wurtzite GaN (space group P63mc), Sr on Ga's site, charge 0, spin 1/2, about Cs symmetry, nucleus: Ga with 4 N at 1.92 to 1.98 Å, 1.98 Å from the atom with the most spin; HSE06 (remark: the isotropic part lacks core polarization); ⁶⁹Ga principal hyperfine coupling constant (smallest in magnitude) -67.2 MHz; intermediate-magnitude principal value of the ⁶⁹Ga hyperfine tensor -70.8 MHz; ⁶⁹Ga A-tensor eigenvalue of largest magnitude -76.2 MHz